Calculated properties

- cubic BiAuSrBa in F-43m, No. 216: r2SCAN with spin–orbit coupling VB spin splitting 64 meV, valence-band spin-splitting coefficient α 1.5 eV Å, conduction-band spin splitting 1 meV
- monoclinic Zn2Sr2AsP2 in C2/m, No. 12: r2SCAN with spin–orbit coupling VB spin splitting 0.00 meV, valence-band spin-splitting coefficient α 0.00 eV Å, conduction-band spin splitting 0.00 meV, CB spin-splitting coefficient α 0.00 eV Å
- MoB2O6 in C2: r2SCAN with spin–orbit coupling VB spin splitting 12 meV, conduction-band spin splitting 0.00 meV
- monoclinic C5H4OS3 in P2_1/c, No. 14: r2SCAN with spin–orbit coupling VB spin splitting 0.00 meV, valence-band spin-splitting coefficient α 0.00 eV Å, conduction-band spin splitting 0.00 meV, CB spin-splitting coefficient α 0.00 eV Å